DFT results

GGA-PBEsol gives hexagonal Ti2AlN (space group P63/mmc) (under biaxial strain of -3% in the (0001) plane) an electronic density of states near the Fermi level (within about 0.2 eV) of 0.440 states/eV per atom, a total energy per atom referenced to zero strain of 27.46 meV/atom and a ⟨σ_∥⟩ (tension positive) of -12.02 GPa.